Al substituting for Y in cubic Y₂O₃ (charge +1, spin 1/2, on the Y site with 6 O at a mean 2.28 Å, about C1 symmetry, nucleus: Y with 6 O at 2.23 to 2.39 Å, 2.23 Å from the atom with the most spin) was studied in HSE06 (remark: the isotropic part lacks core polarization), where its isotropic ⁸⁹Y hyperfine coupling a equals 9.08 MHz and its axial ⁸⁹Y hyperfine coupling b (A∥ = a + 2b) equals 0.21 MHz.